1. α-lead fluoride (space group Pnma): r2SCAN meta-GGA electron occupation of the 6s subshell per lead atom 1.9, occupied Pb 6s band centre relative to the VBM -4.45 eV, electron occupation of the 6p subshell per lead atom 0.7, occupied Pb 6p band centre relative to the VBM -3.37 eV, electron occupation of the 2p subshell per fluorine atom 5.6, occupied F 2p band centre relative to the VBM -2.64 eV
2. tetragonal FeNiSn$_4$ (space group P4/mcc): r2SCAN meta-GGA magnetic moment 0.35 μB/atom
3. Cs2RbMn3Cl9 (space group R-3m): r2SCAN+U+rVV10 average QTAIM charge of Cs 0.88 e, average QTAIM charge of Rb 0.89 e, average QTAIM charge of Mn 1.44 e, average QTAIM charge of Cl -0.78 e
4. triclinic HgAl$_2$TeSe$_3$ (space group P1): r2SCAN+rVV10 occupied Te 5p band centre relative to the VBM -1.79 eV, electron occupation of the 4p subshell per selenium atom 4.7, occupied Se 4p band centre relative to the VBM -2.32 eV